DFT results

Nb₃Te₄S₂ (space group C2/m)
functional: r2SCAN+rVV10, at 300 K with vibrations
vibrationally corrected r²SCAN volume at room temperature: 25.19 Å^3/atom

CaAl2Si6O16 (space group P1)
functional: r2SCAN, at 300 K with vibrations
vibrationally corrected r²SCAN volume at room temperature: 14.26 Å^3/atom

Co2Si-type Pd₂Sn
functional: r2SCAN, at 300 K with vibrations
vibrationally corrected r²SCAN volume at room temperature: 17.04 Å^3/atom

Pr₄CoNi (space group Pmc2₁)
functional: r2SCAN, at 300 K with vibrations
vibrationally corrected r²SCAN volume at room temperature: 26.63 Å^3/atom